We ran HSE06//r2SCAN+rVV10 on the reaction O(surface) + 1/2 S2(g) → S(surface) + 1/2 O2(g) on initially bare rutile GeO2(110), after replacing 1.9 O per nm² by S (surface area of 1.07 nm² per cell) (remark: not checked against measurements; sensitive to the slab's thickness) and found that its mean energy change of the reaction on going from zero to this coverage is 1.70 eV.